DFT results

Calculations on FeCoPd (I4mm) with DFT-PBEsol yield a min. optical phonon freq. at Γ (imag. as negative) of 70.06 cm^-1.

Calculations on Co2AgCu (#99) with MACE-MPA-0 (machine-learned potential) yield a min. optical phonon freq. at Γ (imag. as negative) of 91.04 cm^-1.

With PET-OMat-S (machine-learned potential), we obtain for CoZn (#191) a min. optical phonon freq. at Γ (imag. as negative) of 47.08 cm^-1.

With MEAM (force field), we obtain for PtNi6 (#12) a min. optical phonon freq. at Γ (imag. as negative) of 105.4 cm^-1.